DFT results

crystal  theory  result
gas-phase formation of CoCl(CO)₃ and SiCl₃CH₂CHCH₂ from Co(CH₂CHCH₂)(CO)₃ and SiCl₄ via ligand exchange  ωB97X-D3(BJ)  triplet-path TS entropy, step 2 of 2, at 298 K and 1 bar with respect to infinitely separated reactants -147.4 J/(mol K); ZPVE correction to ΔH‡ (triplet path, step 2 of 2, separated-reactant reference) -5.4 kJ/mol
gas-phase formation of PtClF₅ and BCl₂F from PtF₆ and BCl₃ via ligand exchange  ωB97X-D3(BJ)  triplet-path TS entropy, step 2 of 2, at 298 K and 1 bar with respect to infinitely separated reactants -112.9 J/(mol K); ZPVE correction to ΔH‡ (triplet path, step 2 of 2, separated-reactant reference) -1.1 kJ/mol
gas-phase formation of ReHF₅ and Al(CH₃)₂F from ReF₆ and AlH(CH₃)₂ via ligand exchange  ωB97X-D3(BJ)  transition-state entropy at 298 K and 1 bar (relative to the separated reactants, doublet path, step 1 of 2) -175.8 J/(mol K); zero-point contribution to the transition-state enthalpy (relative to the separated reactants, doublet path, step 1 of 2) 9.1 kJ/mol